Calculated properties

A defect pair of aluminum incorporated on the gallium sublattice and iron incorporated on the gallium sublattice in α-gallium nitride (charge 0, spin 5/2, about C1 symmetry, nucleus: N with 3 Ga at 1.95 Å and 1 Fe at 1.97 Å, 1.97 Å from the atom with the most spin) was studied in HSE, where its ¹⁴N principal hyperfine coupling constant (smallest in magnitude) equals 4.13 MHz, its principal component of A(¹⁴N) with the second-largest magnitude equals 4.14 MHz, its principal ¹⁴N hyperfine coupling constant of largest magnitude equals 7.04 MHz and its core polarisation term of the ¹⁴N isotropic HFCC equals -1.51 MHz.